Calculated properties

Within r²SCAN, orthorhombic MoNi4Ru6Ta5 (Fmm2) is found to have a DOS within ~0.4 eV of E_F of 0.970 states/eV per atom and a mixing energy relative to Ru3Mo3Ni2 and Ru3Ta3Ni2 in the P4mm structure of -22.23 meV/atom. Fe_Co in rhombohedral CoPd5 (R32) (1 out of 4) was studied in HSE06, where its DOS within ~0.4 eV of E_F equals 0.593 states/eV per atom, its spin polarisation near the Fermi level equals -46.13 %, its net spin magnetisation per cell equals 15.78 μ_B and its largest single-site spin moment (m_max) equals 3.866 μ_B. C15 NbCo2 (Fd-3m) was studied in r²SCAN (remark: doubtful: two programs disagree under PBEsol), where its reflectance at 589 nm equals 59.93 %, its absorption index k at 589 nm equals 3.660 and its absorption index k at 193 nm equals 2.628. monoclinic HfIr10Ta5 (P2/m) was studied in HSE06, where its DOS within ~0.4 eV of E_F equals 0.417 states/eV per atom. Within HSE06, a (001)-oriented slab of Ba2Sr2Zn (slab thickness of about 13 Å, indexed in the ordered cell, Sr atoms nearest the surface replaced with Eu) is found to have a WF of 2.51 eV. Sr19LaPd8In4 (Cm) was studied in mBEEF, where its DOS within ~0.4 eV of E_F equals 0.567 states/eV per atom. Within GGA-PBEsol, tetragonal CrN2Nb2Ru (110) (P4mm) (thickness t = 8.5 Å) is found to have a specific surface energy of 1.99 J/m². monoclinic MgZr2 (10-11) (C2/m) (thickness t = 13.7 Å) was studied in HSE06 (remark: doubtful: it includes the strain energy of another functional's geometry), where its specific surface energy equals 1.53 J/m². Within GGA-PBEsol, As substituting for Se (site 2 of 4) in FeSb2Se4 (P-1) (1 in 16) (remark: not the ground state) is found to have a substitution energy E_sub of 0.28 eV. hexagonal B2Mg (10-11) (thickness t = 10.6 Å) was studied in r²SCAN, where its average distance from each atom to its closest neighbor equals 1.937 Å, its slab thickness between the outermost nuclei equals 8.898 Å and its min. internuclear distance equals 1.622 Å. Within MACE-MPA-0 (machine-learned potential), Hf6CoPt (Pm-3) is found to have a mixing energy relative to Hf3Pt and Hf3Co in the Pm-3n structure of -10.30 meV/atom. Within r²SCAN, Ag_Pt in tetragonal CrPd6Pt (P4/mmm) (1 out of 4) is found to have a substitution energy E_sub of 0.03 eV. tetragonal RhSrZn (100) (P4/nmm) (thickness t = 9.0 Å) was studied in AM05 (remark: doubtful: it includes the strain energy of another functional's geometry), where its specific surface energy equals 1.08 J/m². Within GGA-PBEsol, trigonal Ag3Ca2Mg (10-10) (P-3m1) (thickness t = 4.3 Å) is found to have a DOS within ~0.2 eV of E_F of 0.466 states/eV per atom. Within GGA-PBEsol, SnGe11 (C222) is found to have a DOS within ~0.4 eV of E_F of 0.055 states/eV per atom. Within r²SCAN+rVV10, Be_Mg in pyrite-type MgO2 (1 out of 16) (remark: doubtful: it includes the strain energy of another functional's geometry) is found to have a substitution energy E_sub of 1.68 eV. orthorhombic LaRh2Zn5 (Immm) was studied in PET-MAD-S 1.6 (machine-learned potential), where its lowest optical-branch frequency at the BZ center (negative for an imaginary mode) equals 55.13 cm⁻¹. Within HLE16, monoclinic AlFrPo2 (100) (C2/c) (thickness t = 11.2 Å) is found to have an ionization potential of 5.03 eV. orthorhombic TaW3 (Immm) was studied in GGA-PBEsol (remark: without LO-TO splitting), where its highest Γ-point phonon frequency equals 217 cm⁻¹. Within GGA-PBEsol, cubic Co7Fe (Fm-3m) is found to have a unit-cell edge length a of 6.960 Å. Within HSE06, the (001) surface of TiPdP (Pnma) (3.6 Å film) is found to have a WF of 3.26 eV. An isolated sheet of monoclinic SnTe4Zr (P2/m) (2-layer slab) was studied in r²SCAN+D3(BJ), where its cleavage energy E_cl equals 0.32 J/m². Within MACE-MPA-0 (machine-learned potential), Li_Pt in orthorhombic PtSi (Pnma) (1 out of 16) is found to have a substitution energy E_sub of 1.01 eV. Within GGA-PBEsol, rhombohedral LaPSZn (R-3m) is found to have a lowest optical-branch frequency at the BZ center (negative for an imaginary mode) of 58.21 cm⁻¹.